Q: What does GGA-PBE give for RhCoAl2 (space group P4/mmm, No. 123) (-1.5% strain applied along the [100] axis)?
A: The electronic density of states near the Fermi level (within about 0.2 eV) is 0.377 states/eV per atom, the average electron speed at the Fermi level is 3.684 10⁵ m/s, the E_strained − E_unstrained is 2.528 meV per atom and the applied uniaxial stress (σ > 0 for tension) is -4.054 GPa.

Q: What does GGA-PBE give for LaIn3 (space group Pm-3m, No. 221)?
A: The electronic density of states near the Fermi level (within about 0.2 eV) is 0.508 states/eV per atom, the GH is 27.11 GPa, the isotropic Young's modulus in the Voigt–Reuss–Hill (VRH) scheme is 68.77 GPa, the single-crystal elastic constant C11 is 82.68 GPa, the single-crystal elastic constant C12 is 32.88 GPa and the single-crystal elastic constant C44 is 28.70 GPa.

Q: What does PW91 give for CsTiBr3 (space group P63/mmc, No. 194) (biaxially strained by +2% in the (0001) plane)?
A: The electronic density of states near the Fermi level (within about 0.2 eV) is 0.531 states/eV per atom and the spin polarization near EF is 79.81 %.

Q: What does GGA-PBEsol give for Hf2CS MAX phase?
A: The electronic density of states near the Fermi level (within about 0.2 eV) is 0.172 states/eV per atom.

Q: What does SCAN give for TaVS5 (space group Pm, No. 6) (P = 6 GPa)?
A: The electronic density of states near the Fermi level (within about 0.2 eV) is 0.309 states/eV per atom and the maximum spin magnetic moment on a single atom is 0.275 μB.

Q: What does LDA give for Pt3Al (space group Pm-3m)?
A: The electronic density of states near the Fermi level (within about 0.2 eV) is 0.656 states/eV per atom and the average electron speed at the Fermi level is 3.873 10⁵ m/s.

Q: What does GGA-PBEsol give for CuNi3Sn2Bi (space group Cm) (+1% uniaxial strain along [001])?
A: The electronic density of states near the Fermi level (within about 0.2 eV) is 0.521 states/eV per atom, the E_strained − E_unstrained is 0.438 meV per atom and the applied uniaxial stress (σ > 0 for tension) is 0.661 GPa.

Task: estimate the GGA-PBE result for TiC (space group P63/mmc, No. 194) (biaxially strained by +1% in the (10-10) plane).
Answer: electronic density of states near the Fermi level (within about 0.2 eV) 0.119 states/eV per atom